DFT results

LAK + Boltzmann transport with a constant relaxation time predicts that TiP [P63/mmc, No. 194] (relaxed using the r2SCAN functional) (remark: the same calculation in r2SCAN missed its lab check on Hall coefficients for a constant mean free path; the mean Hall coefficient's sign depends on the scattering that is assumed) has a 295 K ordinary Hall coeff. (low field, B along a, − for electrons, + for holes) of 1.76 ×10⁻¹⁰ m³/C, an ordinary Hall coefficient R0 in the low-field limit (T = 295 K, H ∥ c, negative for electrons) of -1.51 ×10⁻¹⁰ m³/C and an ordinary ⟨RH⟩ (295 K, B → 0, orientation average) of 0.667 ×10⁻¹⁰ m³/C. r2SCAN + Boltzmann transport with a constant mean free path gives Lu3NiGa5 [P-62m, No. 189] (relaxed using the r2SCAN functional) (remark: this method missed its lab check; the mean Hall coefficient's sign depends on the scattering that is assumed; the bands' parts of the mean Hall coefficient nearly cancel, so unequal scattering could change even its sign) a 295 K ordinary Hall coeff. (low field, B along a, − for electrons, + for holes) of 0.536 ×10⁻¹⁰ m³/C, an ordinary Hall coefficient R0 in the low-field limit (T = 295 K, H ∥ c, negative for electrons) of -5.79 ×10⁻¹⁰ m³/C and an ordinary ⟨RH⟩ (295 K, B → 0, orientation average) of -1.57 ×10⁻¹⁰ m³/C. r2SCAN + spin-orbit coupling + Boltzmann transport with a constant mean free path gives LaNiSn [Pnma, No. 62] (crystal structure from r²SCAN, cell edges b, c, a in order of increasing length) (remark: the same calculation in r2SCAN missed its lab check) a 295 K ordinary Hall coeff. (low field, B along a, − for electrons, + for holes) of 5.03 ×10⁻¹⁰ m³/C, a weak-field ordinary Hall coefficient at 295 K with the magnetic field along the b axis of 3.89 ×10⁻¹⁰ m³/C, an ordinary Hall coefficient R0 in the low-field limit (T = 295 K, H ∥ c, negative for electrons) of 0.165 ×10⁻¹⁰ m³/C and an ordinary ⟨RH⟩ (295 K, B → 0, orientation average) of 3.03 ×10⁻¹⁰ m³/C. r2SCAN + spin-orbit coupling + Boltzmann transport with a constant relaxation time predicts that LuAgSn [P63mc, No. 186] (relaxed using the r2SCAN functional) (remark: the same calculation in r2SCAN missed its lab check on Hall coefficients for a constant mean free path; the mean Hall coefficient's sign depends on the scattering that is assumed; so anisotropic that a polycrystal's value can lie far from the mean) has a 295 K ordinary Hall coeff. (low field, B along a, − for electrons, + for holes) of 16.2 ×10⁻¹⁰ m³/C, an ordinary Hall coefficient R0 in the low-field limit (T = 295 K, H ∥ c, negative for electrons) of 28.8 ×10⁻¹⁰ m³/C and an ordinary ⟨RH⟩ (295 K, B → 0, orientation average) of 20.4 ×10⁻¹⁰ m³/C. HSE06 + Boltzmann transport with a constant relaxation time gives Heusler Au2ZrIn [Fm-3m] (r2SCAN structure) (remark: the same calculation in r2SCAN missed its lab check on Hall coefficients for a constant mean free path) a normal Hall coefficient at 295 K (low field, negative for n-type conduction) of -4.13 ×10⁻¹⁰ m³/C. r2SCAN + spin-orbit coupling + Boltzmann transport with a constant relaxation time predicts that Heusler Ni2NbSn (relaxed using the r2SCAN functional) (remark: the same calculation in r2SCAN missed its lab check on Hall coefficients for a constant mean free path; the lattice has imaginary phonons at 295 K in one or more functionals) has a normal Hall coefficient at 295 K (low field, negative for n-type conduction) of -2.86 ×10⁻¹⁰ m³/C. r2SCAN + spin-orbit coupling + Boltzmann transport with a constant mean free path predicts that Lu5Si3C [P63/mcm, No. 193] (relaxed using the r2SCAN functional) (remark: the same calculation in r2SCAN missed its lab check; a component's sign depends on the scattering that is assumed; so anisotropic that a polycrystal's value can lie far from the mean) has a 295 K ordinary Hall coeff. (low field, B along a, − for electrons, + for holes) of 11.4 ×10⁻¹⁰ m³/C, an ordinary Hall coefficient R0 in the low-field limit (T = 295 K, H ∥ c, negative for electrons) of -6.55 ×10⁻¹⁰ m³/C and an ordinary ⟨RH⟩ (295 K, B → 0, orientation average) of 5.42 ×10⁻¹⁰ m³/C. r2SCAN + spin-orbit coupling + Boltzmann transport with a constant relaxation time predicts that Ni2GeP [Pbcm, No. 57] (r2SCAN-relaxed structure, c < b < a) (remark: the same calculation in r2SCAN missed its lab check on Hall coefficients for a constant mean free path) has a 295 K ordinary Hall coeff. (low field, B along a, − for electrons, + for holes) of 1.02 ×10⁻¹⁰ m³/C, a weak-field ordinary Hall coefficient at 295 K with the magnetic field along the b axis of 0.424 ×10⁻¹⁰ m³/C, an ordinary Hall coefficient R0 in the low-field limit (T = 295 K, H ∥ c, negative for electrons) of -1.20 ×10⁻¹⁰ m³/C and an ordinary ⟨RH⟩ (295 K, B → 0, orientation average) of 0.080 ×10⁻¹⁰ m³/C. r2SCAN + spin-orbit coupling + Boltzmann transport with a constant relaxation time gives LaRu3B2 [P6/mmm, No. 191] (relaxed using the r2SCAN functional) (remark: the same calculation in r2SCAN missed its lab check on Hall coefficients for a constant mean free path) a 295 K ordinary Hall coeff. (low field, B along a, − for electrons, + for holes) of 1.23 ×10⁻¹⁰ m³/C, an ordinary Hall coefficient R0 in the low-field limit (T = 295 K, H ∥ c, negative for electrons) of 0.181 ×10⁻¹⁰ m³/C and an ordinary ⟨RH⟩ (295 K, B → 0, orientation average) of 0.883 ×10⁻¹⁰ m³/C. PBEsol + Boltzmann transport with a constant mean free path predicts that RbAu4In6 [P-6m2] (r2SCAN structure) (remark: the same calculation in r2SCAN missed its lab check) has a 295 K ordinary Hall coeff. (low field, B along a, − for electrons, + for holes) of 1.31 ×10⁻¹⁰ m³/C, an ordinary Hall coefficient R0 in the low-field limit (T = 295 K, H ∥ c, negative for electrons) of 7.83 ×10⁻¹⁰ m³/C and an ordinary ⟨RH⟩ (295 K, B → 0, orientation average) of 3.48 ×10⁻¹⁰ m³/C. r2SCAN + Boltzmann transport with a constant relaxation time predicts that rock-salt ScBi (relaxed using the r2SCAN functional) (remark: this method missed its lab check on Hall coefficients for a constant mean free path; without dispersion, so weakly bound layers or chains may lie too far apart; the mean Hall coefficient's sign depends on the scattering that is assumed) has a normal Hall coefficient at 295 K (low field, negative for n-type conduction) of 15.9 ×10⁻¹⁰ m³/C. LAK + Boltzmann transport with a constant mean free path predicts that LuB2C2 [P4/mbm, No. 127] (relaxed using the r2SCAN functional) (remark: the same calculation in r2SCAN missed its lab check) has a 295 K ordinary Hall coeff. (low field, B along a, − for electrons, + for holes) of -3.28 ×10⁻¹⁰ m³/C, an ordinary Hall coefficient R0 in the low-field limit (T = 295 K, H ∥ c, negative for electrons) of -1.49 ×10⁻¹⁰ m³/C and an ordinary ⟨RH⟩ (295 K, B → 0, orientation average) of -2.68 ×10⁻¹⁰ m³/C. HSE06 + Boltzmann transport with a constant relaxation time predicts that Hf5Si3 [P63/mcm, No. 193] (relaxed using the r2SCAN functional) (remark: the same calculation in r2SCAN missed its lab check on Hall coefficients for a constant mean free path; the mean Hall coefficient's sign depends on the scattering that is assumed) has a 295 K ordinary Hall coeff. (low field, B along a, − for electrons, + for holes) of -0.184 ×10⁻¹⁰ m³/C, an ordinary Hall coefficient R0 in the low-field limit (T = 295 K, H ∥ c, negative for electrons) of 9.05 ×10⁻¹⁰ m³/C and an ordinary ⟨RH⟩ (295 K, B → 0, orientation average) of 2.90 ×10⁻¹⁰ m³/C. LAK + Boltzmann transport with a constant relaxation time gives HfRh3B [Pm-3m] (r2SCAN structure) (remark: the same calculation in r2SCAN missed its lab check on Hall coefficients for a constant mean free path; its Fermi surface is small, so slight doping could change this greatly; it has a gap, or nearly one, in some functional, so may be no metal; the mean Hall coefficient's sign depends on the scattering that is assumed) a normal Hall coefficient at 295 K (low field, negative for n-type conduction) of -1010 ×10⁻¹⁰ m³/C. LAK + Boltzmann transport with a constant relaxation time gives Ir4Si5 [P21/m, No. 11] (r2SCAN-optimized geometry with lattice parameters b < a < c) (remark: the same calculation in r2SCAN missed its lab check on Hall coefficients for a constant mean free path; so anisotropic that a polycrystal's value can lie far from the mean) an ordinary ⟨RH⟩ (295 K, B → 0, orientation average) of -5.55 ×10⁻¹⁰ m³/C. HSE06 + Boltzmann transport with a constant mean free path predicts that C15 ZrMo2 [Fd-3m] (r2SCAN structure) (remark: the same calculation in r2SCAN missed its lab check) has a normal Hall coefficient at 295 K (low field, negative for n-type conduction) of -0.106 ×10⁻¹⁰ m³/C. HSE06 + Boltzmann transport with a constant mean free path predicts that PdAl [P213] (r2SCAN structure) (remark: the same calculation in r2SCAN missed its lab check) has a normal Hall coefficient at 295 K (low field, negative for n-type conduction) of 7.21 ×10⁻¹⁰ m³/C. PBEsol + Boltzmann transport with a constant mean free path predicts that LiCaPb [P-6m2, No. 187] (relaxed using the r2SCAN functional) (remark: the same calculation in r2SCAN missed its lab check) has a 295 K ordinary Hall coeff. (low field, B along a, − for electrons, + for holes) of 14.4 ×10⁻¹⁰ m³/C, an ordinary Hall coefficient R0 in the low-field limit (T = 295 K, H ∥ c, negative for electrons) of 15.9 ×10⁻¹⁰ m³/C and an ordinary ⟨RH⟩ (295 K, B → 0, orientation average) of 14.9 ×10⁻¹⁰ m³/C. r2SCAN + spin-orbit coupling + Boltzmann transport with a constant mean free path gives AuTe2Cl [Cmcm, No. 63] (relaxed using the r2SCAN functional, a the shortest axis and b the longest) (remark: the same calculation in r2SCAN missed its lab check; without dispersion, so weakly bound layers or chains may lie too far apart; its Fermi surface is small, so slight doping could change this greatly; a component's sign depends on the scattering that is assumed; so anisotropic that a polycrystal's value can lie far from the mean; numerically unsure, as it hardly conducts in one direction) a 295 K ordinary Hall coeff. (low field, B along a, − for electrons, + for holes) of -460 ×10⁻¹⁰ m³/C, a weak-field ordinary Hall coefficient at 295 K with the magnetic field along the b axis of 24.6 ×10⁻¹⁰ m³/C, an ordinary Hall coefficient R0 in the low-field limit (T = 295 K, H ∥ c, negative for electrons) of -74.3 ×10⁻¹⁰ m³/C and an ordinary ⟨RH⟩ (295 K, B → 0, orientation average) of -170 ×10⁻¹⁰ m³/C. r2SCAN + Boltzmann transport with a constant relaxation time predicts that Heusler Ni2HfAl [Fm-3m, No. 225] (relaxed using the r2SCAN functional) (remark: this method missed its lab check on Hall coefficients for a constant mean free path; the mean Hall coefficient's sign depends on the scattering that is assumed) has a normal Hall coefficient at 295 K (low field, negative for n-type conduction) of 0.157 ×10⁻¹⁰ m³/C. HSE06 + Boltzmann transport with a constant mean free path predicts that Y2Mo3Si4 [P21/c, No. 14] (r²SCAN geometry, c < a < b setting) (remark: the same calculation in r2SCAN missed its lab check) has an ordinary ⟨RH⟩ (295 K, B → 0, orientation average) of -24.0 ×10⁻¹⁰ m³/C. PBEsol + Boltzmann transport with a constant relaxation time predicts that Zr5Sb3S [P63/mcm] (r2SCAN structure) (remark: the same calculation in r2SCAN missed its lab check on Hall coefficients for a constant mean free path; a component's sign depends on the scattering that is assumed; so anisotropic that a polycrystal's value can lie far from the mean) has a 295 K ordinary Hall coeff. (low field, B along a, − for electrons, + for holes) of -0.676 ×10⁻¹⁰ m³/C, an ordinary Hall coefficient R0 in the low-field limit (T = 295 K, H ∥ c, negative for electrons) of 0.595 ×10⁻¹⁰ m³/C and an ordinary ⟨RH⟩ (295 K, B → 0, orientation average) of -0.252 ×10⁻¹⁰ m³/C. PBEsol + Boltzmann transport with a constant relaxation time gives Au5Sn [R32] (r2SCAN structure) (remark: the same calculation in r2SCAN missed its lab check on Hall coefficients for a constant mean free path; the mean Hall coefficient's sign depends on the scattering that is assumed) a 295 K ordinary Hall coeff. (low field, B along a, − for electrons, + for holes) of -0.263 ×10⁻¹⁰ m³/C, an ordinary Hall coefficient R0 in the low-field limit (T = 295 K, H ∥ c, negative for electrons) of 0.698 ×10⁻¹⁰ m³/C and an ordinary ⟨RH⟩ (295 K, B → 0, orientation average) of 0.057 ×10⁻¹⁰ m³/C. r2SCAN + spin-orbit coupling + Boltzmann transport with a constant relaxation time gives HfNi2Si2 [I4/mmm] (r2SCAN structure) (remark: the same calculation in r2SCAN missed its lab check on Hall coefficients for a constant mean free path) a 295 K ordinary Hall coeff. (low field, B along a, − for electrons, + for holes) of 1.23 ×10⁻¹⁰ m³/C, an ordinary Hall coefficient R0 in the low-field limit (T = 295 K, H ∥ c, negative for electrons) of 0.369 ×10⁻¹⁰ m³/C and an ordinary ⟨RH⟩ (295 K, B → 0, orientation average) of 0.944 ×10⁻¹⁰ m³/C. r2SCAN + Boltzmann transport with a constant relaxation time predicts that LaPtIn [P-62m, No. 189] (relaxed using the r2SCAN functional) (remark: this method missed its lab check on Hall coefficients for a constant mean free path) has a 295 K ordinary Hall coeff. (low field, B along a, − for electrons, + for holes) of 2.07 ×10⁻¹⁰ m³/C, an ordinary Hall coefficient R0 in the low-field limit (T = 295 K, H ∥ c, negative for electrons) of 10.1 ×10⁻¹⁰ m³/C and an ordinary ⟨RH⟩ (295 K, B → 0, orientation average) of 4.75 ×10⁻¹⁰ m³/C. PBEsol + Boltzmann transport with a constant mean free path gives RbAu4In2 [I4/mcm, No. 140] (relaxed using the r2SCAN functional) (remark: the same calculation in r2SCAN missed its lab check; the mean Hall coefficient's sign depends on the scattering that is assumed; so anisotropic that a polycrystal's value can lie far from the mean) a 295 K ordinary Hall coeff. (low field, B along a, − for electrons, + for holes) of -5.65 ×10⁻¹⁰ m³/C, an ordinary Hall coefficient R0 in the low-field limit (T = 295 K, H ∥ c, negative for electrons) of -2.92 ×10⁻¹⁰ m³/C and an ordinary ⟨RH⟩ (295 K, B → 0, orientation average) of -4.74 ×10⁻¹⁰ m³/C. LAK + Boltzmann transport with a constant mean free path predicts that Mg5Tl2 [Ibam, No. 72] (r²SCAN geometry, c < a < b setting) (remark: the same calculation in r2SCAN missed its lab check) has a 295 K ordinary Hall coeff. (low field, B along a, − for electrons, + for holes) of -1.78 ×10⁻¹⁰ m³/C, a weak-field ordinary Hall coefficient at 295 K with the magnetic field along the b axis of -0.626 ×10⁻¹⁰ m³/C, an ordinary Hall coefficient R0 in the low-field limit (T = 295 K, H ∥ c, negative for electrons) of 1.90 ×10⁻¹⁰ m³/C and an ordinary ⟨RH⟩ (295 K, B → 0, orientation average) of -0.169 ×10⁻¹⁰ m³/C. LAK + Boltzmann transport with a constant relaxation time predicts that HfRhGe [P-62m, No. 189] (relaxed using the r2SCAN functional) (remark: the same calculation in r2SCAN missed its lab check on Hall coefficients for a constant mean free path) has a 295 K ordinary Hall coeff. (low field, B along a, − for electrons, + for holes) of 1.18 ×10⁻¹⁰ m³/C, an ordinary Hall coefficient R0 in the low-field limit (T = 295 K, H ∥ c, negative for electrons) of 6.05 ×10⁻¹⁰ m³/C and an ordinary ⟨RH⟩ (295 K, B → 0, orientation average) of 2.80 ×10⁻¹⁰ m³/C. r2SCAN + spin-orbit coupling + Boltzmann transport with a constant relaxation time gives Ca5Au4 [P21/c, No. 14] (r²SCAN geometry, c < a < b setting) (remark: the same calculation in r2SCAN missed its lab check on Hall coefficients for a constant mean free path) an ordinary ⟨RH⟩ (295 K, B → 0, orientation average) of -2.92 ×10⁻¹⁰ m³/C. r2SCAN + Boltzmann transport with a constant relaxation time predicts that LaIrP [I41md, No. 109] (relaxed using the r2SCAN functional) (remark: this method missed its lab check on Hall coefficients for a constant mean free path; a component's sign depends on the scattering that is assumed) has a 295 K ordinary Hall coeff. (low field, B along a, − for electrons, + for holes) of 1.77 ×10⁻¹⁰ m³/C, an ordinary Hall coefficient R0 in the low-field limit (T = 295 K, H ∥ c, negative for electrons) of -0.684 ×10⁻¹⁰ m³/C and an ordinary ⟨RH⟩ (295 K, B → 0, orientation average) of 0.951 ×10⁻¹⁰ m³/C. PBEsol + Boltzmann transport with a constant mean free path gives B19 MoIr [Pmma] (r2SCAN structure, axes b < a < c) (remark: the same calculation in r2SCAN missed its lab check) a 295 K ordinary Hall coeff. (low field, B along a, − for electrons, + for holes) of 1.84 ×10⁻¹⁰ m³/C, a weak-field ordinary Hall coefficient at 295 K with the magnetic field along the b axis of 1.68 ×10⁻¹⁰ m³/C, an ordinary Hall coefficient R0 in the low-field limit (T = 295 K, H ∥ c, negative for electrons) of 0.683 ×10⁻¹⁰ m³/C and an ordinary ⟨RH⟩ (295 K, B → 0, orientation average) of 1.40 ×10⁻¹⁰ m³/C. r2SCAN + Boltzmann transport with a constant mean free path gives Heusler ScCu2Ga [Fm-3m] (r2SCAN structure) (remark: this method missed its lab check) a normal Hall coefficient at 295 K (low field, negative for n-type conduction) of 2.57 ×10⁻¹⁰ m³/C.